monoclinic Au3InGe in P2_1/m, monoclinic was studied in DFT (r2SCAN), where its enthalpy of formation equals 0.0 eV per atom.